Calculated properties

Ag4TiS4 (I-42m); PET-MAD-S 1.6 (machine-learned potential); Hill-averaged shear modulus GH 13.97 GPa; Young's modulus (Voigt–Reuss–Hill average) 37.96 GPa; c11 80.73 GPa; c12 43.77 GPa; c13 32.77 GPa; c33 45.92 GPa
cadmium zirconate (R3c); MACE-MPA-0 (machine-learned potential); Hill-averaged shear modulus GH 59.26 GPa; Young's modulus (Voigt–Reuss–Hill average) 158.2 GPa; c11 267.1 GPa; c12 142.0 GPa; c13 115.9 GPa; c33 187.5 GPa